Computed values

crystal & space group & case & method & remark & result \\
\hline
BiZnInS4 & Imma & electrons & r2SCAN+SOC & The undoped crystal's own electrons and holes change the coefficient by 10 μV/K or more up to 10¹⁸ per cm³ at 900 K, and the second set's often at heavier doping and lower temperature too. Those values hang on the gap, and on giving electrons and holes the same relaxation time. r2SCAN usually makes a gap too narrow. HSE06 gives these bands a gap of 1.20 eV & Seebeck coefficient at 900 K (doping 1e+18 per cm³) -372 μV/K; Seebeck coefficient at 900 K (doping 1e+19 per cm³) -277 μV/K; Seebeck coefficient at 900 K (doping 1e+20 per cm³) -129 μV/K \\
LiBaB3S6 & Cc & electrons & r2SCAN+SOC & - & Seebeck coefficient at 900 K (doping 1e+18 per cm³) -744 μV/K; Seebeck coefficient at 900 K (doping 1e+19 per cm³) -546 μV/K; Seebeck coefficient at 900 K (doping 1e+20 per cm³) -347 μV/K; Seebeck coefficient at 900 K (doping 1e+21 per cm³) -145 μV/K \\